{"compound": "TiN", "space_group": "#225", "system": "vacancy-assisted Fe migration, on N's site, paired with a vacancy of N", "method": "RPBE on r2SCAN geometries", "remark": "not checked against measurements", "vacancy–solute binding energy, positive for attraction [eV]": 0.02}
{"compound": "NiAl", "space_group": "#221", "system": "vacancy-assisted Mg migration, on Al's site, paired with a vacancy of Al", "method": "RPBE on r2SCAN geometries", "remark": "not checked against measurements", "vacancy–solute binding energy, positive for attraction [eV]": 0.10}
{"compound": "RuAl", "space_group": "Pm-3m", "system": "Si migration by the vacancy mechanism, on Al's site, paired with a vacancy of Al", "method": "PBEsol on r2SCAN geometries", "remark": "not checked against measurements; a structure wasn't relaxed in its final electronic state; the vacancy wasn't relaxed in its final electronic state", "vacancy–solute binding energy, positive for attraction [eV]": 0.01}
{"compound": "MoC", "space_group": "#187", "system": "vacancy-assisted Cu migration, on Mo's site, paired with a vacancy of Mo", "method": "PBEsol on r2SCAN geometries", "remark": "not checked against measurements", "vacancy–solute binding energy, positive for attraction [eV]": 0.49}
{"compound": "TiAl3", "space_group": "I4/mmm", "system": "Hf migration by the vacancy mechanism, on Al's site, paired with a vacancy of Al", "method": "RPBE on r2SCAN geometries", "remark": "not checked against measurements; the host rearranges differently round the pair and the lone vacancy", "vacancy–solute binding energy, positive for attraction [eV]": 0.61}
{"compound": "WSi2", "space_group": "I4/mmm", "system": "Mo migration by the vacancy mechanism, on W's site, paired with a vacancy of W", "method": "RPBE on r2SCAN geometries", "remark": "not checked against measurements; may not be converged with the cell's size; a structure wasn't relaxed in its final electronic state", "vacancy–solute binding energy, positive for attraction [eV]": 0.02}
{"compound": "TiSi₂", "space_group": "#70", "system": "vacancy-assisted Au migration, on Si's site, paired with a vacancy of Si, axes a < b < c", "method": "optB86b-vdW on r2SCAN geometries", "remark": "not checked against measurements", "vacancy–solute binding energy, positive for attraction [eV]": 0.81}
{"compound": "ZrN", "space_group": "Fm-3m", "system": "Si migration by the vacancy mechanism, on Zr's site, paired with a vacancy of Zr", "method": "DFT (r2SCAN)", "remark": "not checked against measurements", "vacancy–solute binding energy, positive for attraction [eV]": 0.58}